Simulation summary

CuSeS (P213) / r2SCAN+rVV10 / bulk modulus: 84 GPa
YLuO2S (P3m1, No. 156) / DFT (r2SCAN) / bulk modulus: 131 GPa